First-principles data

Q: What does rev-vdW-DF2 give for NH$_2$NH* dissociation to NH$_2$N* + H* at the (111) surface of iridium?
A: The breaking N-H bond distance at the TS is 1.46 Å, the magnitude of the imaginary frequency at the transition state in the rigid-slab approximation is 1175 cm^-1, the net Bader charge on the adsorbate in the activated complex is -0.18 e and the ΔE$_{ZPE}$‡ for the forward reaction is -0.19 eV.

Task: estimate the rev-vdW-DF2 result for Ti(NH$_2$)Br$_2$* → Ti(NH)Br$_2$* + H* on N/Ti-terminated TiN(100).
Answer: breaking N-H bond distance at the TS 1.39 Å, magnitude of the imaginary frequency at the transition state in the rigid-slab approximation 1265 cm^-1, net Bader charge on the adsorbate in the activated complex -0.18 e and ΔE$_{ZPE}$‡ for the forward reaction -0.16 eV

Q: What does rev-vdW-DF2 give for the reaction Ta((CH3)3CN)(N(CH3)2)3(NH2)* → Ta((CH3)3CN)(HN(CH3)2)(N(CH3)2)2(NH)* on N-terminated ε-TaN(10-11)?
A: The breaking N-H bond distance at the TS is 1.38 Å, the length of the forming N-H bond in the transition state is 1.34 Å, the magnitude of the imaginary frequency at the transition state in the rigid-slab approximation is 1430 cm^-1, the net Bader charge on the adsorbate in the activated complex is -0.71 e and the ΔE$_{ZPE}$‡ for the forward reaction is -0.11 eV.

Q: What does rev-vdW-DF2 give for Mo(NH$_3$)F* → Mo(NH$_2$)F* + H* on the Mo/N-terminated β-Mo$_2$N(001) surface?
A: The breaking N-H bond distance at the TS is 1.33 Å, the magnitude of the imaginary frequency at the transition state in the rigid-slab approximation is 1118 cm^-1, the net Bader charge on the adsorbate in the activated complex is -0.42 e and the ΔE$_{ZPE}$‡ for the forward reaction is -0.16 eV.

Task: estimate the rev-vdW-DF2 result for N$_2$H$_4$* dissociation to NH$_2$NH* + H* at the (10$\bar{1}$1) surface of ruthenium.
Answer: breaking N-H bond distance at the TS 1.46 Å, magnitude of the imaginary frequency at the transition state in the rigid-slab approximation 1242 cm^-1, net Bader charge on the adsorbate in the activated complex -0.15 e and ΔE$_{ZPE}$‡ for the forward reaction -0.22 eV